Computed values

With LC-ωPBE-D3(BJ)/SMD//B3LYP-D4, we obtain for the aqueous cleavage of the In-O bond of In(OH)2(H2O)-OZn(OH)(H2O)2 (a cluster model of an oxide of In, Ga, Zn or Sn, such as IGZO or ITO) by HF with H3O⁺ (3 further explicit waters, etchant at 1 mol/L, its parts already together, a path on which the metal first binds the new group) (remark: this method missed its lab check; the change with temperature is unreliable; the metal has fewer neighbors than in many solids, so may react far more easily than its film; the metal may hold too few waters; ωB97M-V's barriers on metals are below measured ones; forms with a further bridge, which can be much lower, were left out) a per-bond log10 TST rate (rate in s⁻¹) for 1 M preassociated etchant at T = 80 °C of 6.5.
Calculations on the aqueous cleavage of the Zn-O bond of Zn(OH)(H2O)2-OSn(OH)3 (a cluster model of an oxide of In, Ga, Zn or Sn, such as IGZO or ITO) by water (hydrolysis in pure water, 3 additional explicit water molecules) with PBE0-D3(BJ)/SMD//B3LYP-D4 (remark: this method missed its lab check; the change with temperature is unreliable; the metal has fewer neighbors than in many solids, so may react far more easily than its film; the metal may hold too few waters; ωB97M-V's barriers on metals are below measured ones; forms with a further bridge, which can be much lower, were left out) yield a base-10 logarithm of the per-bond Eyring rate (s⁻¹) in neat water at 80 °C of 8.4 and a base-10 logarithm of the per-bond Eyring rate (s⁻¹) in neat water at 160 °C of 9.1.
Calculations on Ge–Si bond oxidation in GeH₂(SiH₃)-SiH₃ (SiGe cluster model) by aqueous H₂O₂ (explicit solvation by 3 extra waters, 1 molar etchant, oxidation in more than one elementary step) with r²SCAN-D4/SMD//B3LYP-D4 (remark: this method missed its lab check; the change with temperature is unreliable; ωB97M-V's barriers for Ge and SiGe are far above those from measured etch rates) yield a log10 of the per-bond transition state theory rate in s⁻¹ at 80 °C in 1 M etchant of -1.8.
With ωB97M-V/C-PCM//B3LYP-D4, we obtain for the cleavage of the Ti-N bond by aqueous F⁻ in the TiF₃-NH₂ cluster model of an oxidized Ti nitride surface (with 3 extra explicit water molecules and 1 M etchant, route where the new group first attaches to the metal) (remark: this method missed its lab check; the change with temperature is unreliable; the metal has fewer neighbors than in many solids, so may react far more easily than its film; the metal may hold too few waters; ωB97M-V's barriers on metals are below measured ones) a log10 of the per-bond transition state theory rate in s⁻¹ at 80 °C in 1 M etchant of 7.3.
With LC-ωPBE-D3(BJ)/SMD//B3LYP-D4, we obtain for Si–Si bond breaking by HCl attack on SiH(SiH₃)₂-SiH₃ in water (cluster model for Si) (explicit solvation by 3 extra waters, 1 molar etchant in preassociated form, direct channel, not via an adduct) (remark: this method missed its lab check; the change with temperature is unreliable) a per-bond log10 TST rate (rate in s⁻¹) for 1 M preassociated etchant at T = 80 °C of -10.0.
Calculations on the aqueous cleavage of the Si-O bond of SiF-O at a corner of the cube Si8O12, whose other corners bear H (a cluster model of SiO2) by H3PO4 (3 additional explicit water molecules, 1 M etchant, associative mechanism) with LC-ωPBE-D3(BJ)/SMD//B3LYP-D4 (remark: this method missed its lab check; the change with temperature is unreliable) yield a log10 of the per-bond transition state theory rate in s⁻¹ at 80 °C in 1 M etchant of 0.8 and a log10 of the per-bond transition state theory rate in s⁻¹ at 160 °C in 1 M etchant of 0.9.
Calculations on Si–O bond cleavage in SiF₃-OSi(OH)₂F (a cluster model of SiO₂) by HF together with H₃O⁺ in aqueous solution (3 more waters included explicitly, 1 mol dm⁻³ etchant with its components already associated, proceeds associatively) with PBE0-D3(BJ)/SMD//B3LYP-D4 (remark: this method missed its lab check; the change with temperature is unreliable) yield a per-bond log10 TST rate (rate in s⁻¹) for 1 M preassociated etchant at T = 80 °C of 3.3.
Calculations on HF₂⁻-mediated Si–O bond scission in aqueous Si(CH₃)₃-OSi(OH)₃ (a molecular model of a silylated oxide or low-dielectric-constant film) (3 additional explicit water molecules, 1 M etchant, associative mechanism) with ωB97M-V/C-PCM//B3LYP-D4 (remark: this method missed its lab check; the change with temperature is unreliable) yield a log10 of the per-bond transition state theory rate in s⁻¹ at 80 °C in 1 M etchant of -2.1.